First-principles data

| Crystal | Space group | Case | Functional | Remark | Result |
|---|---|---|---|---|---|
| As1 C1 Sc3 | Cmcm | - | HSE06 | - | DOS within ~0.2 eV of E_F 0.476 states/eV per atom |
| Pu1 Sb1 Te1 | P4/nmm | - | PBEsol | - | DOS within ~0.2 eV of E_F 2.258 states/eV per atom; spin polarisation of the electronic states near the Fermi level 89.15 %; largest on-site spin moment 4.873 μB |
| Co1 Ga3 Hf3 | C2/m | (100) surface, slab thickness = 9.3 Å | r²SCAN+rVV10 | - | DOS within ~0.2 eV of E_F 0.624 states/eV per atom |
| Hf3 S2 Se1 Te3 | Cm | - | TM | - | DOS within ~0.2 eV of E_F 0.139 states/eV per atom |
| Mo1 V6 | C2/m | (100) surface, slab thickness = 4.4 Å | PBEsol | - | DOS within ~0.2 eV of E_F 1.211 states/eV per atom |
| Co6 Sc1 Ti5 | Immm | (001) surface, slab thickness = 12.6 Å | r2SCAN | doubtful | DOS within ~0.2 eV of E_F 0.556 states/eV per atom; spin polarisation of the electronic states near the Fermi level 18.41 %; largest on-site spin moment 1.371 μB |
| Ag1 Zn4 | C2/m | (001) surface, slab thickness = 16.5 Å | r2SCAN | doubtful | DOS within ~0.2 eV of E_F 0.252 states/eV per atom |
| La1 Si4 Sr1 | I4̄m2 | - | PBEsol | - | DOS within ~0.2 eV of E_F 0.372 states/eV per atom |
| Bi1 In1 | P6̄m2 | - | PBEsol | - | DOS within ~0.2 eV of E_F 0.513 states/eV per atom; average Fermi velocity 10.82 10⁵ m/s |
| Ni1 Rh2 Zn3 | P3̄m1 | (101̄0) surface, slab thickness = 3.6 Å | r2SCAN | - | DOS within ~0.2 eV of E_F 1.184 states/eV per atom |
| Ag5 Pt2 | - | thin (100)-oriented layer, approximately 9 Å thick, {310} in cubic notation, with gold replacing the outermost silver | LDA | doubtful | DOS within ~0.2 eV of E_F 0.339 states/eV per atom |
| In1 S2 Te1 | R3̄m | (101̄0) surface, slab thickness = 5.4 Å | HSE06 | doubtful | DOS within ~0.2 eV of E_F 0.321 states/eV per atom |